Computed values

Compound  System  Theory  Remark  Mean nearest-neighbor distance of Ca [Å]  Displacement of Ca from the lattice site [Å]  Mean nearest-neighbor distance of the replaced atom in the undoped host [Å]
Ca-doped GaAs (F-43m, 6.9×10²⁰ cm⁻³, 3.12% of Ga sites substituted)  r2SCAN cell size and shape kept as before doping, periodically spaced neutral dopants, local point group -43m  DFT-r2SCAN  not checked against measurements  2.729  0.00  2.454